First-principles data

Within PBEsol, a freestanding sheet of PbBrCl (remark: doubtful: it includes the strain energy of another functional's geometry) is found to have a mixing energy relative to isostructural PbBr2 and PbCl2 sheets of 0.728 meV/atom.
Within PET-OMat-S (machine-learned potential), a freestanding sheet of Pb3BrCl5 (remark: doubtful: the cell and its end members may not have kept one structure) is found to have a mixing energy relative to isostructural PbBr2 and PbCl2 sheets of 0.073 meV/atom.